DFT results

- Ga1 In4 N6 Sc1 (space group P3), substitutional Pb impurity at the In site (site 1 of 2), on 1 of 12 sublattice sites: vdW-DF2 (remark: doubtful: it includes the strain energy of another functional's geometry) energy of substitution 1.76 eV
- Bi1 In3 Sn1 (space group P-1), substitutional Sb impurity at the Sn site, on 1 of 6 sublattice sites: DFT (r2SCAN) energy of substitution -0.26 eV